First-principles data

HSE06 hybrid DFT run on SiO2 in C2, monoclinic, -0.75% [100] uniaxial strain finished: calculated band gap = 7.55 eV [observed: unstrained SiO2 (phase not stated): band gap = 9.0 eV (300 K)]
DFT (PBEsol) run on Al2Sn2Se3S in Fmm2 finished: density of states within about 0.4 eV of the Fermi level = 0.271 states/eV per atom, shear modulus (Hill average) = 17.49 GPa, Young's modulus (Hill average) = 45.74 GPa, highest zone-centre vibration of the computed cell = 436.3 cm⁻¹, energy of mixing from AlSnS2 and AlSnSe2 in the I4/mcm structure = -0.641 meV/atom, Poisson's ratio (Hill average) = 0.308
r2SCAN meta-GGA run on Y4AsS3 in I4/mmm finished: resistivity from phonons at 300 K (in the basal plane) = 21.11 μΩ cm, resistivity from phonons at 300 K (along c) = 23.00 μΩ cm, electron-phonon coupling constant λ = 0.466, electrons' mean free path at 300 K = 6.199 nm
r2SCAN meta-GGA run on SnSrP2O8 in P-3, trigonal finished: hole mass (harmonic mean over directions) = 1.919 m_e